Simulation summary

HfSiC2 (Pmc21), (010) surface, 18.6 Å film | LDA | ionization potential: 4.0 eV
Ba2CN2I2 (C2/m), (010) slab, 4.7 Å thick | PBEsol | ionization potential: 5.2 eV